## InGaZnO₄ (amorphous), Zn atom (bonded to 4 O; 3.09 Å from the defect) at interstitial H (charge +1; as a hydroxyl; nearest metals Ga at 2.5 Å, Zn at 2.6 Å, Zn at 2.7 Å, In at 2.7 Å and Zn at 3.1 Å)
LAK on r2SCAN geometries results
remark: such values missed their lab check; a learned potential made the glass
⁶⁷Zn quadrupole coupling constant (C_Q): 17.5 MHz

## amorphous phase of SiO₂, one Ar atom, passing through a ring of 7 Si and 7 O at one periodic cell's bottleneck, centred 2.08 Å from the nearest atom of the undisturbed structure, closest contact 2.70 Å between Ar of the gas and O of the glass
transition-state theory on r2SCAN+rVV10 results
remark: not checked against measurements; a learned potential made the glass; uncertain by an order of magnitude or more
log10 of that cell's dilute-gas permeability in mol/(m s Pa) at 25 °C: -30.8
log10 of that cell's dilute-gas permeability in mol/(m s Pa) at 200 °C: -24.6
log10 of that cell's dilute-gas permeability in mol/(m s Pa) at 400 °C: -21.5
log10 of that cell's dilute-gas permeability in mol/(m s Pa) at 900 °C: -18.3